Relaxed structures from a DFT study of Cr on Ga's site at the As core of the Lomer edge dislocation in GaAs (F-43m)

They can include metastable forms and reference structures, such as a clean host or a free molecule. Learned potentials proposed many of the starting structures, and made any amorphous part.

The defect in the dipole's cell (As280CrGa279, charge -1, net moment 4 μB), relaxed in r2SCAN:
560
Lattice="19.9079 -20.1493 -2.0116 19.9108 20.1493 1.9971 0 0 16.0337" pbc="T T T"
Ga 19.958 -17.999 -0.007
As 22.051 -16.562 -0.008
As 18.086 -16.5 -0.007
Ga 24.434 -12.283 -0.01
Ga 20.444 -12.246 -0.008
Ga 16.546 -12.143 -0.006
Ga 12.631 -11.982 -0.005
As 26.511 -10.887 -0.011
As 18.532 -10.755 -0.007
As 22.456 -10.81 -0.009
As 10.615 -10.676 -0.004
As 14.638 -10.68 -0.006
Ga 8.633 -6.677 -0.003
Ga 12.598 -6.676 -0.005
Ga 16.498 -6.565 -0.006
Ga 20.37 -6.475 -0.008
Ga 24.389 -6.461 -0.008
Ga 28.49 -6.383 -0.013
Ga 32.559 -6.382 -0.014
As 10.615 -5.364 -0.004
As 6.728 -5.226 -0.003
As 14.503 -5.226 -0.005
As 18.354 -5.038 -0.007
As 22.318 -5.028 -0.006
As 26.362 -4.973 0.003
As 34.687 -4.973 0.001
Ga 9.399 -1.239 -0.004
Ga 11.832 -1.24 -0.004
Ga 5.558 -0.822 -0.002
Ga 15.673 -0.821 -0.006
Ga 1.549 -0.74 -0.001
Ga 19.682 -0.74 -0.008
Ga 23.712 -0.694 -0.007
Ga 37.339 -0.694 -0.012
Ga 27.756 -0.611 0.017
Ga 33.295 -0.61 0.015
As 30.523 -4.897 0.071
As 19.568 -19.399 1.998
Ga 18.298 -15.089 1.998
Ga 22.262 -15.14 1.997
As 20.334 -13.668 1.997
As 24.349 -13.737 1.995
As 16.476 -13.52 1.999
Ga 18.532 -9.361 1.998
Ga 22.46 -9.363 1.995
Ga 26.505 -9.395 1.994
Ga 30.525 -9.4 1.993
Ga 10.615 -9.334 2
Ga 14.627 -9.335 1.999
As 8.606 -8.019 2.001
As 12.624 -8.018 1.999
As 16.578 -7.935 1.998
As 20.471 -7.9 1.996
As 24.467 -7.928 1.994
As 28.507 -7.886 1.994
Ga 10.615 -4.031 2
Ga 6.848 -3.865 2.001
Ga 14.384 -3.865 1.999
Ga 18.151 -3.625 1.997
Ga 22.11 -3.592 1.996
Ga 26.198 -3.482 1.994
Ga 34.853 -3.482 1.993
Cr 30.528 -3.241 1.993
As 8.793 -2.513 2
As 12.438 -2.514 2
As 5.127 -2.214 2.003
As 16.104 -2.213 1.998
As 20.032 -2.145 1.997
As 24.023 -2.113 1.995
As 37.028 -2.113 1.991
As 28.152 -1.994 1.992
As 32.901 -1.99 1.993
Ga 8.186 1.911 2.002
Ga 13.046 1.911 1.999
Ga 4.06 2.1 2.004
Ga 17.173 2.1 1.997
Ga 21.183 2.15 1.996
Ga 25.111 2.218 1.995
Ga 35.941 2.22 1.99
Ga 28.796 2.672 1.994
Ga 32.256 2.672 1.993
As 10.616 3.108 2
As 6.245 3.469 2.002
As 14.987 3.468 1.999
As 19.09 3.587 1.997
As 23.055 3.648 1.996
As 26.772 3.928 1.994
As 34.28 3.929 1.992
As 30.526 4.274 1.993
Ga 8.602 7.72 2
Ga 12.632 7.719 1.999
Ga 16.707 7.865 1.998
Ga 20.698 7.903 1.997
Ga 24.595 8.005 1.995
Ga 28.511 8.167 1.994
As 10.617 9.241 2
As 14.63 9.262 1.999
As 18.685 9.338 1.999
As 22.609 9.395 1.996
As 26.503 9.468 1.995
Ga 24.644 13.584 1.995
Ga 16.753 13.688 2.001
Ga 20.771 13.674 1.997
As 18.824 15.122 2
As 22.787 15.11 1.997
As 30.526 -4.897 3.915
Ga 19.956 -18.001 4.003
As 22.049 -16.563 4.001
As 18.084 -16.502 4.005
Ga 24.434 -12.283 4
Ga 20.444 -12.246 4.002
Ga 16.546 -12.144 4.003
Ga 12.631 -11.982 4.004
As 26.51 -10.887 3.999
As 18.532 -10.755 4.002
As 22.456 -10.81 4
As 10.615 -10.676 4.005
As 14.638 -10.68 4.003
Ga 8.633 -6.677 4.005
Ga 12.598 -6.676 4.003
Ga 16.498 -6.565 4.003
Ga 20.37 -6.475 4.001
Ga 24.39 -6.461 3.996
Ga 28.491 -6.382 4
Ga 32.56 -6.383 4
As 10.615 -5.364 4.004
As 6.728 -5.226 4.005
As 14.503 -5.226 4.003
As 18.354 -5.038 4.001
As 22.318 -5.027 3.998
As 26.363 -4.973 3.985
As 34.687 -4.973 3.984
Ga 9.399 -1.239 4.005
Ga 11.832 -1.24 4.005
Ga 5.558 -0.822 4.007
Ga 15.673 -0.821 4.002
Ga 1.55 -0.74 4.008
Ga 19.682 -0.74 4.002
Ga 23.712 -0.694 3.998
Ga 37.34 -0.693 3.993
Ga 27.756 -0.611 3.969
Ga 33.296 -0.609 3.971
As 7.753 0.53 4.006
As 13.477 0.53 4.003
As 3.685 0.697 4.008
As 17.547 0.697 4.002
As 21.572 0.75 4.001
As 25.589 0.841 4.006
As 35.464 0.843 4.001
As 29.278 1.327 3.995
As 31.774 1.328 3.994
Ga 10.616 4.635 4.005
Ga 6.406 4.911 4.006
Ga 14.827 4.911 4.003
Ga 18.879 5.01 4.002
Ga 22.843 5.059 4.002
Ga 26.679 5.301 3.998
Ga 34.373 5.301 3.996
Ga 30.526 5.572 3.997
As 8.582 6.214 4.005
As 12.65 6.214 4.004
As 16.792 6.412 4.003
As 20.807 6.48 4.002
As 24.665 6.629 3.999
As 28.516 6.833 3.999
As 32.536 6.834 3.997
Ga 14.638 10.754 4.004
Ga 18.682 10.785 4.003
Ga 22.61 10.789 4
Ga 26.515 10.814 3.999
As 16.675 12.221 4.003
As 20.67 12.249 4.001
As 24.564 12.215 3.999
As 12.634 12.264 4.005
Ga 22.991 16.524 4.001
Ga 19.032 16.557 4.002
As 21.11 18.004 4.001
Ga 30.525 -3.396 5.931
As 19.554 -19.404 6.005
Ga 18.296 -15.092 6.009
Ga 22.26 -15.141 6.006
As 20.333 -13.669 6.006
As 24.348 -13.738 6.004
As 16.475 -13.521 6.007
Ga 18.531 -9.361 6.006
Ga 22.459 -9.363 6.003
Ga 26.501 -9.398 6.005
Ga 10.615 -9.334 6.009
Ga 14.627 -9.335 6.007
As 8.606 -8.018 6.01
As 12.624 -8.018 6.008
As 16.578 -7.934 6.007
As 20.471 -7.9 6.005
As 24.466 -7.927 6.001
As 28.506 -7.887 6.002
Ga 10.615 -4.031 6.008
Ga 6.845 -3.864 6.01
Ga 14.387 -3.864 6.008
Ga 18.16 -3.625 6.005
Ga 22.132 -3.595 6.001
Ga 26.228 -3.523 5.989
Ga 34.823 -3.523 5.988
As 8.791 -2.513 6.009
As 12.44 -2.515 6.009
As 5.122 -2.215 6.011
As 16.109 -2.214 6.006
As 20.047 -2.147 6.004
As 24.058 -2.117 5.999
As 36.992 -2.116 5.995
As 28.217 -2.018 5.975
As 32.834 -2.018 5.975
Ga 8.185 1.91 6.011
Ga 13.047 1.911 6.008
Ga 4.058 2.099 6.013
Ga 17.175 2.1 6.006
Ga 21.186 2.148 6.006
Ga 25.114 2.214 6.009
Ga 35.939 2.216 6.004
Ga 28.794 2.672 5.991
Ga 32.259 2.672 5.99
As 10.616 3.107 6.009
As 6.243 3.468 6.011
As 14.989 3.468 6.008
As 19.092 3.586 6.007
As 23.057 3.646 6.009
As 26.77 3.929 6.003
As 34.282 3.929 6.001
As 30.526 4.272 6.001
Ga 8.602 7.72 6.01
Ga 12.632 7.719 6.009
Ga 16.707 7.866 6.008
Ga 20.698 7.902 6.006
Ga 24.596 8.005 6.004
Ga 28.511 8.167 6.002
As 10.617 9.241 6.009
As 14.631 9.262 6.009
As 18.685 9.338 6.007
As 22.609 9.395 6.004
As 26.503 9.468 6.004
Ga 24.644 13.584 6.004
Ga 16.753 13.688 6.005
Ga 20.771 13.674 6.006
As 18.824 15.122 6.004
As 22.787 15.111 6.004
Ga 19.949 -18.004 8.01
As 22.044 -16.566 8.008
As 18.073 -16.511 8.009
Ga 24.433 -12.284 8.009
Ga 20.444 -12.246 8.009
Ga 16.545 -12.143 8.011
Ga 12.63 -11.982 8.012
As 26.51 -10.887 8.009
As 18.532 -10.755 8.011
As 22.456 -10.809 8.008
As 10.615 -10.675 8.013
As 14.637 -10.68 8.011
Ga 8.632 -6.676 8.014
Ga 12.598 -6.676 8.012
Ga 16.499 -6.565 8.011
Ga 20.371 -6.475 8.008
Ga 24.384 -6.467 8.005
Ga 28.472 -6.382 7.999
Ga 32.579 -6.383 7.998
As 10.615 -5.363 8.013
As 6.727 -5.225 8.014
As 14.504 -5.226 8.012
As 18.356 -5.038 8.009
As 22.321 -5.027 8.007
As 26.36 -4.974 8.002
As 34.69 -4.974 8
As 30.525 -4.855 7.986
Ga 9.399 -1.239 8.013
Ga 11.833 -1.239 8.013
Ga 5.553 -0.823 8.015
Ga 15.678 -0.822 8.01
Ga 1.539 -0.743 8.016
Ga 19.693 -0.742 8.009
Ga 23.732 -0.701 8.005
Ga 37.319 -0.7 8
Ga 27.826 -0.634 7.992
Ga 33.225 -0.634 7.991
As 7.75 0.528 8.014
As 13.48 0.529 8.011
As 3.678 0.695 8.016
As 17.553 0.695 8.009
As 21.586 0.745 8.008
As 25.624 0.817 8.006
As 35.428 0.819 8
As 29.282 1.339 8.002
As 31.77 1.34 8.001
Ga 10.616 4.634 8.014
Ga 6.404 4.91 8.015
Ga 14.829 4.91 8.012
Ga 18.881 5.009 8.011
Ga 22.845 5.056 8.012
Ga 26.681 5.301 8.006
Ga 34.371 5.301 8.004
Ga 30.526 5.57 8.005
As 8.582 6.213 8.014
As 12.651 6.212 8.013
As 16.793 6.411 8.012
As 20.809 6.48 8.011
As 24.666 6.628 8.008
As 28.517 6.833 8.007
As 32.535 6.834 8.005
Ga 10.617 10.746 8.015
Ga 14.641 10.751 8.015
Ga 18.683 10.785 8.01
Ga 22.61 10.789 8.009
Ga 26.515 10.814 8.008
As 16.676 12.221 8.009
As 20.67 12.249 8.01
As 24.564 12.215 8.008
As 12.636 12.262 8.013
Ga 22.982 16.524 8.009
Ga 19.01 16.555 8.007
As 21.095 18.002 8.008
As 19.554 -19.404 10.014
Ga 18.296 -15.092 10.01
Ga 22.259 -15.142 10.012
As 20.332 -13.67 10.012
As 24.346 -13.739 10.011
As 16.475 -13.521 10.015
Ga 18.532 -9.36 10.014
Ga 22.459 -9.364 10.012
Ga 26.503 -9.393 10.011
Ga 10.615 -9.333 10.017
Ga 14.627 -9.334 10.015
As 8.606 -8.018 10.018
As 12.624 -8.018 10.016
As 16.578 -7.934 10.015
As 20.472 -7.899 10.013
As 24.467 -7.927 10.011
As 28.513 -7.874 10.01
Ga 10.615 -4.031 10.017
Ga 6.844 -3.864 10.018
Ga 14.388 -3.864 10.016
Ga 18.162 -3.625 10.014
Ga 22.135 -3.596 10.012
Ga 26.228 -3.525 10.011
Ga 34.823 -3.525 10.009
Ga 30.526 -3.369 10.009
As 8.791 -2.513 10.017
As 12.44 -2.514 10.017
As 5.12 -2.215 10.02
As 16.111 -2.214 10.015
As 20.05 -2.148 10.014
As 24.062 -2.118 10.012
As 36.988 -2.118 10.008
As 28.225 -2.025 10.01
As 32.825 -2.025 10.009
Ga 8.183 1.909 10.019
Ga 13.048 1.909 10.015
Ga 4.054 2.098 10.02
Ga 17.179 2.098 10.014
Ga 21.192 2.145 10.013
Ga 25.13 2.2 10.013
Ga 35.922 2.201 10.007
Ga 28.793 2.672 10.01
Ga 32.259 2.672 10.01
As 10.615 3.105 10.017
As 6.241 3.466 10.018
As 14.991 3.466 10.016
As 19.097 3.583 10.014
As 23.068 3.637 10.013
As 26.771 3.928 10.011
As 34.281 3.929 10.009
As 30.526 4.271 10.01
Ga 8.601 7.718 10.019
Ga 12.632 7.718 10.018
Ga 16.708 7.865 10.017
Ga 20.697 7.903 10.014
Ga 24.596 8.005 10.012
Ga 28.511 8.167 10.011
As 10.617 9.24 10.018
As 14.631 9.262 10.018
As 18.685 9.339 10.015
As 22.61 9.394 10.013
As 26.504 9.468 10.012
Ga 24.643 13.585 10.012
Ga 16.759 13.682 10.014
Ga 20.77 13.674 10.014
As 18.821 15.123 10.013
As 22.785 15.111 10.013
Ga 19.955 -18.002 12.017
As 22.048 -16.564 12.016
As 18.084 -16.503 12.014
Ga 24.433 -12.284 12.014
Ga 20.444 -12.247 12.016
Ga 16.545 -12.144 12.019
Ga 12.631 -11.982 12.02
As 26.51 -10.887 12.013
As 18.532 -10.755 12.018
As 22.456 -10.81 12.016
As 10.615 -10.676 12.021
As 14.637 -10.68 12.019
Ga 8.632 -6.677 12.022
Ga 12.598 -6.676 12.02
Ga 16.499 -6.565 12.019
Ga 20.371 -6.475 12.017
Ga 24.384 -6.467 12.017
Ga 28.471 -6.383 12.021
Ga 32.579 -6.383 12.021
As 10.615 -5.364 12.021
As 6.727 -5.225 12.022
As 14.504 -5.226 12.02
As 18.356 -5.038 12.018
As 22.32 -5.027 12.018
As 26.36 -4.974 12.02
As 34.69 -4.974 12.019
As 30.525 -4.855 12.032
Ga 9.399 -1.239 12.021
Ga 11.833 -1.239 12.021
Ga 5.553 -0.823 12.024
Ga 15.678 -0.822 12.019
Ga 1.539 -0.743 12.025
Ga 19.693 -0.743 12.018
Ga 23.732 -0.701 12.019
Ga 37.319 -0.701 12.015
Ga 27.826 -0.634 12.029
Ga 33.225 -0.634 12.027
As 7.75 0.528 12.023
As 13.48 0.528 12.02
As 3.678 0.694 12.025
As 17.553 0.695 12.018
As 21.586 0.745 12.018
As 25.623 0.818 12.019
As 35.428 0.819 12.014
As 29.282 1.339 12.018
As 31.77 1.339 12.018
Ga 10.616 4.633 12.021
Ga 6.404 4.909 12.022
Ga 14.829 4.909 12.019
Ga 18.882 5.007 12.018
Ga 22.845 5.056 12.014
Ga 26.681 5.301 12.016
Ga 34.371 5.301 12.014
Ga 30.526 5.57 12.015
As 8.582 6.211 12.022
As 12.651 6.211 12.021
As 16.794 6.409 12.019
As 20.809 6.479 12.016
As 24.666 6.628 12.015
As 28.517 6.833 12.014
As 32.534 6.834 12.013
Ga 10.617 10.747 12.021
Ga 14.639 10.756 12.02
Ga 18.683 10.784 12.019
Ga 22.61 10.789 12.017
Ga 26.514 10.814 12.016
As 16.675 12.222 12.02
As 20.669 12.25 12.018
As 24.563 12.215 12.016
As 12.628 12.275 12.021
Ga 22.98 16.524 12.018
Ga 19.007 16.553 12.019
As 21.092 18.001 12.018
As 19.568 -19.399 14.022
Ga 18.298 -15.09 14.021
Ga 22.262 -15.14 14.02
As 20.334 -13.668 14.021
As 24.349 -13.737 14.019
As 16.476 -13.52 14.023
Ga 18.532 -9.361 14.022
Ga 22.459 -9.364 14.02
Ga 26.501 -9.397 14.017
Ga 10.615 -9.334 14.025
Ga 14.627 -9.335 14.023
As 8.606 -8.019 14.026
As 12.624 -8.018 14.024
As 16.578 -7.935 14.023
As 20.471 -7.9 14.021
As 24.466 -7.928 14.022
As 28.506 -7.887 14.019
Ga 10.615 -4.031 14.026
Ga 6.845 -3.864 14.026
Ga 14.387 -3.864 14.024
Ga 18.16 -3.625 14.023
Ga 22.132 -3.595 14.024
Ga 26.228 -3.522 14.032
Ga 34.823 -3.522 14.031
As 8.791 -2.513 14.025
As 12.44 -2.515 14.026
As 5.121 -2.215 14.028
As 16.109 -2.214 14.023
As 20.047 -2.147 14.023
As 24.058 -2.117 14.025
As 36.992 -2.117 14.02
As 28.218 -2.019 14.045
As 32.833 -2.019 14.044
Ga 8.185 1.91 14.027
Ga 13.047 1.91 14.023
Ga 4.057 2.099 14.028
Ga 17.175 2.099 14.021
Ga 21.186 2.148 14.02
Ga 25.113 2.215 14.015
Ga 35.939 2.215 14.011
Ga 28.793 2.672 14.03
Ga 32.259 2.672 14.029
As 10.615 3.106 14.025
As 6.243 3.467 14.027
As 14.989 3.467 14.024
As 19.092 3.585 14.022
As 23.057 3.646 14.018
As 26.77 3.928 14.019
As 34.281 3.929 14.017
As 30.526 4.272 14.019
Ga 8.601 7.718 14.025
Ga 12.632 7.718 14.024
Ga 16.708 7.865 14.022
Ga 20.698 7.902 14.021
Ga 24.596 8.005 14.02
Ga 28.511 8.167 14.019
As 10.616 9.24 14.024
As 14.631 9.262 14.022
As 18.685 9.338 14.023
As 22.609 9.394 14.02
As 26.503 9.468 14.019
Ga 24.643 13.584 14.02
Ga 16.758 13.682 14.026
Ga 20.77 13.674 14.023
As 18.821 15.123 14.024
As 22.785 15.111 14.022
Ga 30.525 -3.399 14.088
As 7.753 0.53 16.031
As 13.477 0.53 16.028
As 3.685 0.697 16.033
As 17.546 0.697 16.026
As 21.572 0.75 16.025
As 25.589 0.841 16.018
As 35.464 0.843 16.014
As 29.278 1.327 16.026
As 31.773 1.328 16.026
Ga 10.616 4.634 16.029
Ga 6.405 4.911 16.031
Ga 14.828 4.91 16.027
Ga 18.88 5.009 16.026
Ga 22.843 5.059 16.024
Ga 26.679 5.301 16.024
Ga 34.373 5.301 16.022
Ga 30.526 5.572 16.023
As 8.582 6.213 16.03
As 12.65 6.213 16.029
As 16.792 6.412 16.027
As 20.807 6.48 16.026
As 24.665 6.629 16.024
As 28.516 6.833 16.023
As 32.536 6.834 16.021
Ga 10.617 10.746 16.028
Ga 14.641 10.752 16.026
Ga 18.683 10.785 16.028
Ga 22.61 10.788 16.025
Ga 26.515 10.813 16.024
As 16.676 12.221 16.031
As 20.67 12.249 16.026
As 24.564 12.215 16.024
As 12.635 12.262 16.03
Ga 22.982 16.524 16.027
Ga 19.01 16.555 16.03
As 21.095 18.002 16.027
